r2SCAN, against HSE06's band edges predicts that a H interstitial (Hᵢ) in open-framework Si (Si24) (#63) has a donor level below the CBM of 0.41 eV, an ionisation energy of the defect's deepest level with respect to the closer band edge of 0.41 eV, an EA − EV of 0.63 eV and a defect formation energy of interstitial hydrogen in the +1 charge state for EF at the top of the valence band of 1.38 eV.

HSE06 hybrid DFT predicts that rhombohedral MoW₃As₈Te₈ (#160) has a calculated Eg (with SOC) of 0.88 eV.